DFT results

* hydroxylated α-Al2O3(0001) with 15.3 bridging OH/nm², reaction O-H* + O-TiCl3* → (O)2TiCl2* + HCl (later ligand exchange; following O-H* + TiCl4 → O-TiCl3* + HCl; the grafted Ti is bonded to one O and two OH of the surface), slab model with a 1.37 nm² lateral cell: rev-vdW-DF2//r2SCAN+rVV10 (remark: r2SCAN+rVV10 missed its lab check on barriers) activation barrier 0.99 eV, reverse barrier (from the adsorbed products) 0.31 eV, overall barrier (largest rise from any state to a later one, desorption included) 1.22 eV
* α-quartz SiO2(0001) with 9.7 geminal silanols per nm², etch step (*O)SiF3 + HCl(g) → *OH + SiClF3(g) (HCl breaking the last Si-O back bond; once the site has reacted with 1 HF), 1.44 nm² cell: r2SCAN+rVV10 (remark: this method missed its lab check on barriers) activation barrier (from the adsorbed state) 1.59 eV, transition-state energy (relative to the separated reactants) 1.29 eV, reverse barrier (from the adsorbed products) 1.42 eV, overall barrier (largest rise from any state to a later one, desorption included) 1.59 eV
* amorphous Si3N4 terminated with 4.3 F atoms and 4.3 NH groups per nm², etch step (*N)SiF3 + HF(g) + NH3(g) → *NH + NH3(g) + SiF4(g) (HF breaking the last Si-N back bond, with NH3 as the proton's relay; once the site has reacted with 2 HF), initial coordination shell of the reacting Si: 3 F at 1.57, 1.58 and 1.58 Å plus 1 N at 1.67 Å, scissile bond 1.67 Å, supercell area 1.16 nm²: HSE06-D3(BJ)//r2SCAN+rVV10 (remark: r2SCAN+rVV10 missed its lab check on barriers; its edge-sharing tetrahedra may be unusually reactive; one patch of a glass that a learned potential made; one site of one small amorphous model; the surface is metastable, as it has a lower form) activation barrier (from the adsorbed state) 0.64 eV, transition-state energy (relative to the separated reactants) -0.60 eV, reverse barrier (from the adsorbed products) 0.40 eV, overall barrier (largest rise from any state to a later one, desorption included) 0.94 eV
* Cl-terminated Si(100)-(2×1) (one Cl per dimer atom), etch step (*Si)2(*SiCl)CCl + HCl(g) → (*Si)(*SiCl)CHCl + *SiCl (HCl breaking the C-Si back bond; C in place of the reacting Si atom), simulation box with 1.18 nm² in-plane area: HSE06-D3(BJ)//r2SCAN+rVV10 (remark: r2SCAN+rVV10 missed its lab check on barriers; a higher saddle may lie on the way) activation barrier (from the adsorbed state) 1.99 eV, transition-state energy (relative to the separated reactants) 1.81 eV, reverse barrier 2.09 eV, overall barrier (largest rise from any state to a later one) 1.99 eV